DFT results

Compound & Space group & Method & Remark & net spin moment [μ_B/atom] \\
\hline
Au$_{9}$Pd$_{2}$Sr$_{3}$ & #71 & r²SCAN & - & 0.00 \\
YbC6 & P63/mmc & r²SCAN & - & 0.00 \\
Pb$_{2}$Pd$_{3}$S$_{2}$ & #166 & r2SCAN+rVV10 & - & 0.00 \\
AlGa$_{2}$P$_{3}$ & #119 & r²SCAN & - & 0.00 \\
MoHfP & #189 & r2SCAN+rVV10 & - & 0.00 \\
Hf$_{3}$ScO & #221 & r²SCAN & - & 0.00 \\
Ag$_{2}$SrSi$_{2}$ & #139 & r²SCAN & - & 0.00 \\
OsPa$_{2}$ & #140 & r2SCAN+rVV10 & - & 0.00 \\
ReLi$_{5}$O$_{5}$ & #12 & r²SCAN & - & 0.00 \\
D019 YAl3 & P63/mmc & r²SCAN & - & 0.00 \\
GaCuSiSe$_{4}$ & #82 & r²SCAN & - & 0.00 \\
Pm$_{3}$CO$_{2}$ & #15 & r²SCAN & 4f moments left out & 0.00 \\
TiMnCuS$_{4}$ & #74 & r²SCAN & - & 0.57 \\
Hg$_{5}$Ac$_{2}$ & #63 & r²SCAN & - & 0.00 \\
Ag2MgGeS4 & I-4 & r²SCAN & - & 0.00 \\
β-V$_{3}$S & - & r²SCAN & - & 0.00 \\
ZnCu$_{2}$SiTe$_{3}$S & #8 & HSE06 & - & 0.00 \\
ordered ZnSe$_{0.75}$S$_{0.25}$ & #160 & HSE06 & - & 0.00 \\
Na$_{2}$GeP$_{2}$ & #72 & r2SCAN+rVV10 & - & 0.00 \\
Ga$_{5}$CoSc$_{3}$ & #38 & r²SCAN & - & 0.00 \\
IrSc$_{3}$Si$_{3}$ & #62 & r²SCAN & - & 0.00 \\
ErAsSe & Pnma & r2SCAN+rVV10 & 4f moments left out & 0.00 \\
Rh$_{2}$MgY$_{6}$ & #71 & r²SCAN & - & 0.00 \\
Hf$_{6}$ON & #148 & optB86b-vdW & - & 0.00 \\